DFT results

| Crystal | Space group | System | Functional | Remark | Result |
|---|---|---|---|---|---|
| protolytic ligand substitution of RuF₅(g) with (CH₃)₃CNH₂(g) that produces Ru((CH₃)₃CNH)F₄(g) and releases HF(g) | - | - | PW6B95-D3(BJ)//ωB97X-D3(BJ) | the same calculation in ωB97M-V missed its lab check on activation energies; spin-contaminated | enthalpy of the doublet transition state relative to the separated reactants at 298 K -41.5 kJ mol⁻¹ |
| intermetallic Al₂Sc | #227 | freestanding 0.65 nm thick membrane with (111) surface orientation, made, slab of 5 atomic layers cleaved to leave Al 1.64 Å above the underlying Sc plane on each face | PBEsol on rescaled r²SCAN geometries | not checked against measurements | formation energy per atom relative to the bulk compound at 0 K (chemical potential of excess atoms taken from aluminum metal) 0.361 eV atom⁻¹; surface energy per nominal area at 0 K (excess atoms referenced to Al metal) 1.06 J/m² |
| clean Ir(111) | - | ordered monolayer of the alcohol C10H5F17O (R-OH → RO* + ½ H2, R = 1H,1H,2H,2H-perfluorodecyl), grafting density 2.24 molecules/nm², 1 per simulation cell | BEEF-vdW on rev-vdW-DF2 geometries | not checked against measurements; a thicker slab probably binds a little more strongly | ΔE_rxn per molecule (vs uncoated surface + gas, negative if favourable) -0.42 eV |
| SiC(CH₃)(NCH₃)₂/Ni(111) | - | - | r²SCAN+rVV10//rev-vdW-DF2 | the same calculation in rev-vdW-DF2 missed its lab check; some starts fell apart, so it may be short-lived | formation energy (gas-phase reference states: CH₄, NH₃, SiH₄, H₂) 4.50 eV |
| elementary step WOF₄* → WOF₃* + F* on Si-terminated WSi₂(112) (tetragonal phase) at an initial F* coverage of 14.5 nm⁻² | - | periodic surface cell of 1.24 square nanometres | rev-vdW-DF2 | this method missed its lab check on clean surfaces' barriers; the layer has a lower arrangement that the search missed; the surface itself rearranges; the layer rearranges into a higher form than its reference, and a lower one may exist; may include a further rebuilding of the surface | apparent activation energy relative to the gas-phase reactant 1.46 eV |
| RhSi (rhodium silicide) | #62 | Cd_Si defect | PBEsol on r²SCAN geometries | not checked against measurements | Cd impurity formation energy, referenced to bulk Cd and bulk Si 2.79 eV |
| gas-phase ligand exchange between TaH₃Br₂ and SiH₄ to form TaH₄Br and SiH₃Br | - | - | ωB97M-V//ωB97X-D3(BJ) | not checked against measurements | 298 K reaction enthalpy 115.1 kJ mol⁻¹; molar Gibbs energy change on reaction at 100 °C and a pressure of 1 bar 108.0 kJ mol⁻¹; molar Gibbs energy change on reaction at 200 °C and a pressure of 1 bar 105.6 kJ mol⁻¹; molar Gibbs energy change on reaction at 300 °C and a pressure of 1 bar 103.1 kJ mol⁻¹; molar Gibbs energy change on reaction at 400 °C and a pressure of 1 bar 100.4 kJ mol⁻¹ |
| adsorbate-free AlN(101̄0) | - | ordered monolayer of the phosphonic acid C11H25O4P (R-PO(OH)2 → RPO3H* + H*, R = 11-hydroxyundecyl, H* on a surface anion), grafting density 4.32 molecules/nm², 2 per simulation cell | optB88-vdW on rev-vdW-DF2 geometries | this kind of calculation missed its lab check; such changes were mostly too negative; protons moved, so the layer isn't quite the equation's product; the molecules pull a cation off the surface, and may etch it | coating-induced vacuum level shift without band bending -0.02 eV |
| Ta₂N (ditantalum nitride) | #162 | migration of the C interstitial, resting configuration: C substituting for N, displaced N atom pushed off its site, minimum-diffusivity direction [001] | r²SCAN + harmonic transition-state theory | not checked against measurements; the lowest interstitial has a host atom off its site, which may take a high barrier to reach; in the undisturbed crystal it would dissolve less, bind to vacancies more strongly and perhaps move faster; reaching this path from the most stable site may cost more | log₁₀[D(100 °C)/(m² s⁻¹)] -56.7; log₁₀[D(400 °C)/(m² s⁻¹)] -34.1; log₁₀[D(800 °C)/(m² s⁻¹)] -23.7; Arrhenius activation energy E_a of diffusion at 400 °C 3.74 eV; log₁₀ of the diffusivity prefactor in m²/s at 400 °C -6.1 |
| a free-standing (11-20) film of 6 cation layers cut from α (corundum, R-3c) Al2O3 | - | indexed on a 4.8 × 4.8 × 13.0 Å cell, with 1 × (3 O replaced by 2 N) on each face per 36 Å² cell | r²SCAN+rVV10 | not checked against measurements | interlayer separation Δz between cation planes 1 and 2 (plane 1 at the surface, two-face average) 2.351 Å; interlayer separation Δz between cation planes 2 and 3 (plane 1 at the surface, two-face average) 2.386 Å; interlayer separation Δz between cation planes 3 and 4 (plane 1 at the surface, two-face average) 2.375 Å |
| ferroelectric orthorhombic hafnium oxide | - | (Mg_Hf + Sc_Hf) complex, charge 0, spin 1/2, about C1 symmetry, nucleus: Sc with 6 O at 2.02 to 2.26 Å, part of the defect, 4.17 Å from the atom with the most spin | hybrid DFT (HSE06) | transition-metal guests' couplings missed their lab check; a lower, rearranged state exists; the electron may be partly the host's own | ⁴⁵Sc principal hyperfine coupling constant (smallest in magnitude) -0.55 MHz; principal ⁴⁵Sc hyperfine coupling constant (second largest in magnitude) 0.60 MHz; eigenvalue of the hyperfine matrix A(⁴⁵Sc) with the largest absolute value -0.85 MHz; core-polarization contribution to the ⁴⁵Sc isotropic hyperfine coupling constant -0.03 MHz |
| N₂H₄* decomposition to 2 NH₂* on the (101̄5) surface of ruthenium already carrying 1.8 cyclopentadienyl (Cp) groups per square nanometer | - | periodic surface cell of 1.69 square nanometres | harmonic transition-state theory on r²SCAN+rVV10//rev-vdW-DF2 | the same calculation in rev-vdW-DF2 missed its lab check on clean surfaces' barriers | 200 °C forward rate constant, log10(k/s⁻¹) 10.6; 300 °C forward rate constant, log10(k/s⁻¹) 11.1; 400 °C forward rate constant, log10(k/s⁻¹) 11.5; log10 of the reverse reaction rate per site in s⁻¹ at unit coverages and 300 °C -11.8 |